DFT results

compound; case; method; remark; proportion of sites with equilibrium charge state +2 [%]; proportion of sites with equilibrium charge state 0 [%]
O vacancy holding two H in amorphous Ga-Zn oxide (Ga:Zn = 1:5); n = 7 electron-trap sites, EF = E_CBM; HSE06 (relaxed in HSE06); "a learned potential made the glass; not checked against measurements"; 57; 43